{"formula": "adsorbed ClF3 on clean RuAl(110)", "case": "coverage 1.00 per nm², reacted: split into Cl (on Al and Ru), F (on Al and Ru) and 2 × F (on Al), 3 Cl-F bonds opened", "xc": "rev-vdW-DF2", "remark": "the same calculation in r2SCAN+rVV10 missed its lab check", "E_ads for reactive adsorption from the gas phase (negative if exothermic) [eV]": -10.67}
{"formula": "hydroxylated α-Al2O3(0001), with 15.3 bridging OH per nm²", "case": "C atom (in C5HF6O2, which has no bond to the surface; bonded to H and 2 C) of reacted hexafluoroacetylacetone (enol) (split into C5HF6O2 (with no bond to the surface) and H (on O)), coverage 0.73 per nm²", "xc": "PBEsol ΔSCF on r2SCAN+rVV10 geometries", "remark": "not checked against measurements; other products may be lower", "C 1s XPS chemical shift with respect to gaseous hfacH (C bonded to H and 2 C) [eV]": -2.81}
{"formula": "anatase (titanium(IV) oxide)", "case": "Al in an interstitial position, Δμ_i = 0 for all elements, relative to the elemental phases", "xc": "r2SCAN with HSE06 band edges", "remark": "a lower state may be missing; not checked against measurements", "defect formation energy at mid-gap [eV]": -6.94, "ground-state defect charge for E_F − E_V = E_g/2 [e]": 3}
{"formula": "CH3NCH2* → CH3NCH* + H* on W(110)", "xc": "harmonic transition-state theory on r2SCAN+rVV10//rev-vdW-DF2", "remark": "the same calculation in rev-vdW-DF2 missed its lab check on barriers", "base-10 logarithm of the forward reaction rate constant in s⁻¹ at 200 °C": 11.1, "base-10 logarithm of the forward reaction rate constant in s⁻¹ at 300 °C": 11.5, "base-10 logarithm of the forward reaction rate constant in s⁻¹ at 400 °C": 11.8, "log10(k_rev/s⁻¹) at 300 °C, per site at unit coverages": 2.6, "log10 of the reactive sticking coefficient at 300 °C": 0.0}
{"formula": "B(OH)2 + Cl channel of gas-phase BCl(OH)2 dissociation", "xc": "r2SCAN-D4//ωB97X-D3(BJ)", "remark": "not checked against measurements", "bond dissociation energy (BDE) at 0 K [eV]": 5.10}
{"formula": "HF on an isolated monolayer of MoSe2", "case": "molecularly adsorbed at 0.66 per nm²", "xc": "HSE06-D3//r2SCAN+rVV10", "remark": "not checked against measurements", "energy of adsorption, negative when adsorption is favorable [eV]": -0.16}
{"formula": "Ta5 cluster adsorbed on the clean (-111) surface of monoclinic HfO2", "case": "most favorable adsorption geometry found, cluster unreacted with the surface", "xc": "DFT-PBEsol", "remark": "the same calculation in r2SCAN+rVV10 missed its lab check; rests on an intact structure that is metastable against reacting with the surface", "E_b = [n E_adatom/slab − E_cluster/slab − (n − 1) E_slab]/n [eV]": 2.66, "adatom detachment energy (one atom, final state an isolated adatom) [eV]": 3.65, "E_frag (3 + 2 atoms, fragments adsorbed) [eV]": 3.93}
{"formula": "Ru(EtCp)(dmpd) adsorbed on Ru(0001) precovered with 0.6 dmpd per nm²", "case": "1.59 nm² cell, dmpd: 2,4-dimethylpentadienyl", "xc": "r2SCAN+rVV10//rev-vdW-DF2", "remark": "the same calculation in rev-vdW-DF2 missed its lab check on clean surfaces", "E_ad (negative = bound) [eV]": -1.62}
{"formula": "InGaZnO4 in the amorphous phase", "case": "In atom (bonded to 6 O at 2.16 to 2.23 Å), undefected host, quenched structure no. 2", "xc": "LAK on r2SCAN geometries", "remark": "such values missed their lab check, which had only other elements; a learned potential made the glass; the sign means little, as η is near 1", "¹¹⁵In quadrupole coupling C_Q (eQV_zz/h) [MHz]": 72}
{"formula": "interstitial N at the metastable form of the coincidence interface of Al-terminated θ-CuAl2(001) with N-terminated WC-type TaN(0001)", "case": "one solute atom per 1.08 nm², matched at 3:15 surface cells, rotated by 15°, TaN strained by 0.1% and -3.7%", "xc": "RPBE", "remark": "the same calculation in r2SCAN missed its lab check; an idealized interface, with no sites tried inside the TaN; the clean interface may be only metastable; a lower structure may exist; the fracture surfaces are metastable; the conductor would break within itself first", "solute-induced change in the work of separation per solute atom in the Rice-Wang model, solute on the TaN side after fracture (negative = embrittling) [eV]": 1.74}
{"formula": "gas-phase dissociation Ti(allyl)Cl3⁺ (rearranged) → TiCl3⁺ + allyl", "xc": "ωB97M-V//ωB97X-D3(BJ)", "remark": "not checked against measurements", "0 K dissociation energy [eV]": 2.33}
{"formula": "zinc blende gallium monoarsenide", "sg": "#216", "case": "Ta in an interstitial position", "xc": "DFT-HSE06", "remark": "a lower state may be missing; this method missed its lab check", "highest stable charge state [e]": 2, "minimum stable charge q_min [e]": 0.00}